Simulation summary

Formula & Space group & System & Functional & Remark & Result \\
\hline
Co$_2$Cu$_5$ & Immm & (100)-oriented surface, 6.1 Å film & DFT-r2SCAN & doubtful & DOS within ~0.2 eV of E$_F$ 0.451 states/eV per atom; spin polarization near E$_F$ -11.28 % \\
CaZnGa$_3$ & I-4m2 & (100)-oriented surface, 4.2 Å film & DFT-HSE06 & doubtful & DOS within ~0.2 eV of E$_F$ 0.305 states/eV per atom \\
Sc$_4$AsSe$_4$ & I4/m & (001)-oriented surface, 10.8 Å film & DFT-r2SCAN & - & DOS within ~0.2 eV of E$_F$ 0.294 states/eV per atom \\
TiV$_3$ & P4/nmm & (100)-oriented surface, 7.5 Å film & DFT-PBEsol & - & DOS within ~0.2 eV of E$_F$ 1.308 states/eV per atom \\